- MgZn4O5 (space group C2/m): rigid-ion Morse (force field) lowest Γ-point phonon frequency excluding acoustic modes (imaginary reported as negative) 147.2 cm⁻¹
- ordered Rb0.5Na3.5FeO3 (space group No. 12): PBE+U average volume per atom 16.7 Å³/atom
- calcium oxide (CaO3) (space group No. 25): SevenNet-0 (machine-learned potential) (remark: doubtful: it relaxed to a cell whose proportions differ from the given one's by over 8%) E_form -0.95 eV per atom
- ZrPdCo2Si4 (space group Pm), at 8 GPa: DFT (PBEsol) density of states N(E) averaged over approximately E_F ± 0.2 eV 0.409 states/eV per atom
- ordered In0.5Ga0.5P0.75Sb0.25 (space group No. 35): DFT (PBE) E_form -0.25 eV per atom
- indium gallium yttrium nitride (InGa4YN6) (space group No. 156), -1% biaxial strain parallel to (0001): DFT (PBEsol) hole conductivity effective mass (directional harmonic mean) 0.600 m_e, E(ε) − E(0) 2.518 meV atom⁻¹, average of the two in-plane principal stresses (tension taken as positive) -3.091 GPa
- ordered Ba0.5Sr0.5ZrO3 (space group No. 25): HSE06@PBE calculated minimum direct energy gap 5.465 eV
- Sn3GeO4 (space group C2/m), at 6 GPa: rev-vdW-DF2 CBM effective mass 0.29 m_e
- ordered ZnS0.5Te0.5 (space group No. 156), -1.5% uniaxial deformation along [1-100]: HSE06@PBE calculated E_g 0.99 eV [measured: unstrained ZnS0.5Te0.5 (alloy): band gap 2.36 eV]
- Ti2VC2Si (space group P63mc): PET-MAD-S 1.6 (machine-learned potential) bulk elastic modulus 183 GPa
- scandium gallium oxide (ScGaO3) (space group No. 161): r2SCAN meta-GGA bulk elastic modulus 194 GPa
- ordered CuGa0.5Al0.5O2 (space group No. 164): r2SCAN+D4 CBM effective mass 0.56 m_e
- chalcopyrite AgGaSe2 (space group No. 122), +3% biaxial strain parallel to (001): DFT (PBEsol) length of lattice vector a 6.102 Å, unit cell dimension c 10.64 Å, mass per unit volume 5.625 g/cm3, average nearest-neighbor distance 2.491 Å, shortest Ag–X distance (X in the first shell) 2.631 Å, maximum first-shell bond length around silver 2.631 Å [measured: unstrained AgGaSe2 (chalcopyrite, I-42d): a = 5.985, c = 10.9 Å (298 K), density 5.84 g/cm³ (X-ray)]
- Heusler Co2FeGe (space group No. 225), at a pressure of 7.5 GPa: DFT (PBE) (remark: doubtful) density of states N(E) averaged over approximately E_F ± 0.2 eV 0.817 states/eV per atom, spin polarization P close to the Fermi level -53.77 %
- yttrium gallium aluminum nitride (Y3Ga2Al3N8) (space group No. 6): r2SCAN meta-GGA hole conductivity effective mass (directional harmonic mean) 1.490 m_e
- WHfS4 (space group P-6m2): SCAN (remark: doubtful: it includes the strain energy of another functional's geometry) E_form -1.11 eV per atom
- Ti3Co3Ge2Si (space group P-62m), +1% biaxial strain in the (0001) plane: DFT (PBEsol) net magnetization 0.09 Bohr magnetons per atom
- AsNbP3W (space group No. 8): DFT (PBEsol) bulk elastic modulus 172 GPa
- ordered W0.5Mo0.5SSe (space group No. 6): PBE+D3(BJ) E_form -0.80 eV per atom
- Fe-Au-Sn compound Fe9AuSn2 (space group No. 65): DFT (PBEsol) mass per unit volume 9.984 g/cm3, average nearest-neighbor distance 2.618 Å, length of lattice vector a 5.273 Å, b-axis lattice constant 15.82 Å, unit cell dimension c 3.736 Å, ⟨d_NN⟩ (Au site, 12-fold coordination) 2.626 Å
- bcc Mo: DFT-LDA bulk elastic modulus 301 GPa [measured: bulk modulus 272 GPa]
- Ti-Al compound TiAl (space group No. 187), +0.8% biaxial strain parallel to (11-20): DFT (PBE) density of states N(E) averaged over approximately E_F ± 0.2 eV 1.254 states/eV per atom, ⟨v_F⟩ 2.922 10⁵ m/s, E(ε) − E(0) 0.647 meV atom⁻¹, average of the two in-plane principal stresses (tension taken as positive) 1.037 GPa
- ordered Ba0.5Sr0.5TiO3 (space group No. 25): DFT (PBEsol) (remark: doubtful) hole conductivity effective mass (directional harmonic mean) 1.143 m_e
- Na-Mg-La-Bi compound NaMg4LaBi4 (space group No. 10): BLYP+D3 hole conductivity effective mass (directional harmonic mean) 0.177 m_e